crystal & symmetry & case & theory & tensile surface stress averaged over directions [N/m] \\
\hline
monoclinic Au$_3$F$_8$(100) surface & P2$_1$/c & outermost layer F, subsurface F, F and Au & r2SCAN+rVV10 & 0.2 \\